Calculated properties

r2SCAN+U gives K2FeTiO4 (space group Pca21) a density of 3.18 g/cm³ and an energy above competing phases of 28 meV/atom.
r2SCAN+rVV10 predicts that AsPSe₃ (space group #14) has a density of 4.41 g/cm³, an energy above competing phases of 2 meV/atom and a cohesive energy of 3.04 eV/atom.
rev-vdW-DF2 gives PdGaGeIrTe₂ (space group #29) a density of 9.39 g/cm³, an energy above competing phases of 26 meV/atom and a states at Fermi level of 0.07 per eV per atom.
DFT-r2SCAN gives Mn₄Al₅Pb (space group #129) a density of 5.70 g/cm³, an energy above competing phases of 52 meV/atom, a cohesive energy of 3.59 eV/atom and a states at Fermi level of 0.41 per eV per atom.
r2SCAN+rVV10 predicts that Li₂Ba₂AgAsTe₂ (space group #156) has a density of 5.13 g/cm³, an energy above competing phases of 64 meV/atom and a cohesive energy of 3.64 eV/atom.
DFT-r2SCAN predicts that cubic dimagnesium germanide has a density of 3.12 g/cm³, an energy above competing phases of -101 meV/atom and a cohesive energy of 2.79 eV/atom. Experiment gives it a density of 3.09 g/cm³ (298 K).
r2SCAN+rVV10 gives VPO2F6 (space group P1) a density of 3.11 g/cm³, an energy above competing phases of 53 meV/atom and a cohesive energy of 4.66 eV/atom.
r2SCAN+rVV10 gives SrCaLaIn₅As₆ (space group #156) a density of 5.50 g/cm³, an energy above competing phases of 21 meV/atom and a cohesive energy of 3.70 eV/atom.
HSEsol gives Mg6PtHf5I36 (space group P321) a density of 5.23 g/cm³ and an energy above competing phases of 1 meV/atom.
DFT-r2SCAN gives NbNi₄As₂ (space group #136) a density of 8.93 g/cm³, an energy above competing phases of 24 meV/atom, a cohesive energy of 4.74 eV/atom and a states at Fermi level of 0.74 per eV per atom.
DFT-PBEsol predicts that niggliite (PtSn) has a density of 13.01 g/cm³, an energy above competing phases of -77 meV/atom and a states at Fermi level of 0.36 per eV per atom. Experimentally, PtSn (P63/mmc) has a density of 13.18 g/cm³ (niggliite, nickeline group).
DFT-r2SCAN gives NbVCo₂Si₂ (space group #115) a density of 6.35 g/cm³, an energy above competing phases of 61 meV/atom and a cohesive energy of 5.54 eV/atom.
r2SCAN+rVV10 predicts that Cs₆Ag₂Ta₃Te₁₂ (space group #70) (no spin) has a density of 5.36 g/cm³, a cohesive energy of 3.65 eV/atom and a states at Fermi level of 0.471 per eV per atom.
DFT-r2SCAN predicts that Co2Ir3 (space group C2/m) has a density of 17.80 g/cm³, an energy above competing phases of 45 meV/atom, a cohesive energy of 6.12 eV/atom and a states at Fermi level of 1.09 per eV per atom.
DFT-r2SCAN predicts that CaAg (space group #63) has a density of 4.58 g/cm³, an energy above competing phases of -31 meV/atom, a cohesive energy of 2.78 eV/atom and a states at Fermi level of 0.62 per eV per atom.
DFT-r2SCAN predicts that LuTe₂ (space group #58) has a density of 7.03 g/cm³, an energy above competing phases of 48 meV/atom and a cohesive energy of 4.20 eV/atom.